SrAsH (P2₁/m), (110) surface plane, 9.5 Å thick film
functional: HSE06 hybrid DFT
theoretical direct gap E_g,dir: 1.613 eV

V₄C₂PS (P6̄m2), B dopant on a C site, 1 of 8 replaced
functional: GGA-PBEsol
electronic density of states near the Fermi level (within about 0.4 eV): 0.571 states/eV per atom

Cd₅PbS₆ (Pm), neutral S vacancy (site 4 of 6), 24-atom cell, μ_i = μ_i(pure element)
functional: PET-OMat-S (machine-learned potential)
E_form: 2.67 eV

ordered Na₀.₅Li₀.₅BeP (P3̄m1), (112̄0) surface plane, 5.5 Å thick film
functional: GGA-PBEsol
theoretical direct gap E_g,dir: 1.534 eV